First-principles data

crystal & space group & method & calculated absorption onset energy minus bandgap [eV] & E_onset (direct absorption, α = 10/μm) [eV] & direct optical absorption coefficient α at λ = 589 nm [per μm] & η_max of an ideal 0.5 μm thick solar cell (direct transitions only) [%] \\
\hline
Ag2S3Si & Cmc21 & r2SCAN shifted to the HSE06 gap & 0.49 & 3.42 & 0.00 & 5.0 \\
LaAsS & Pnma & r2SCAN shifted to the HSE06 gap & 0.48 & 2.16 & 6.1 & 16.0 \\
CsPuBr5 & P-1 & r2SCAN+rVV10 shifted to the HSE06 gap & 0.23 & 2.69 & 0.64 & 18.3 \\
CaSnSr & P-62m & r2SCAN shifted to the HSE06 gap & 0.00 & 1.44 & 63 & 5.3 \\